Calculations on trigonal Cs3Ca2PbF9 (P-3m1, no. 164) with r²SCAN yield a mean atoms-in-molecules (AIM) basin volume for Cs of 34.3 Å^3, a mean atoms-in-molecules (AIM) basin volume for Ca of 11.5 Å^3, a mean atoms-in-molecules (AIM) basin volume for Pb of 20.5 Å^3 and a mean atoms-in-molecules (AIM) basin volume for F of 16.6 Å^3.

Calculations on cubic GaSi64 (P-43m, no. 215) with r²SCAN yield a mean atoms-in-molecules (AIM) basin volume for Ga of 14.3 Å^3 and a mean atoms-in-molecules (AIM) basin volume for Si of 20.1 Å^3.